First-principles data

## rhombohedral Rh8YLa3 [R3m]
DFT-r2SCAN results
real permittivity ε′ at 633 nm: -12
imaginary permittivity ε″ at 633 nm: 28

## trigonal FeBi2Ba3O9 [P-3m1]
DFT-HSE06 results
largest absolute integrated magnetization in any Fe atomic sphere: 3.96 μB

## triclinic TiAg2CsCl8 [P-1]
DFT-HSE06 results
largest absolute integrated magnetization in any Ag atomic sphere: 0.20 μB
largest absolute integrated magnetization in any Cl atomic sphere: 0.17 μB

## monoclinic BeSrRbCl5 [C2/c]
r2SCAN+rVV10 results
electron effective mass m*: 0.49 m_e